DFT results

| Formula | System | Theory | Remark | Result |
|---|---|---|---|---|
| a-In-Ga-O (cation ratio In:Ga = 1:5) | O atom (bonded to 1 In and 2 Ga; 3.17 Å from the defect) at an O vacancy holding two H (charge 0; as two H on metals; the missing O was bonded to 1 In and 2 Ga; nearest metals Ga at 2.0 Å, In at 2.0 Å, Ga at 2.4 Å, Ga at 3.0 Å and Ga at 3.2 Å) | HSE06 on r2SCAN geometries | such values missed their lab check; a learned potential made the glass | NQCC C_Q for ¹⁷O 3.12 MHz |
| added fluorine atom in amorphous W64B20N16 | averaged over supercells, no ZPE correction | RPBE on rescaled r2SCAN geometries | not checked against measurements; a most stable site has a host atom moved to another place, and a lower one may have been missed; a site's energy may be too low, if the glass itself settled; a cell of the glass isn't fully settled; a learned potential made the glass | solution energy E_sol at the lowest-energy site (per atom, referenced to F2 gas) -1.92 eV |